First-principles data

According to r²SCAN+rVV10, C4H12Br4PtS2 (space group P21/c) has an electron mass (at 3° from c) of 1.3 m_e, an electron mass (at 3° from the normal to the bc plane) of 2.7 m_e and an electron mass (along b) of 4.0 m_e.
According to r²SCAN+rVV10, C5H8N6O (space group P-1) has a bulk over shear modulus of 1.78, a longitudinal sound speed of 4.47 km/s, a transverse sound speed of 2.53 km/s, a mean sound speed of 2.81 km/s, a Debye temperature of 410 K and a minimum lattice thermal conductivity of 1.3 W/(m K).
According to DFT-r2SCAN, Ba3UO6 (space group P21/c) has a field gradient Vzz (U) of 13.0 ×10²¹ V/m² and a field gradient's asymmetry (U) of 0.74.
At the r²SCAN + SOC level, CsAlS3 (space group Cc) shows a valence spin splitting of 0.00 meV and a conduction spin splitting of 6 meV.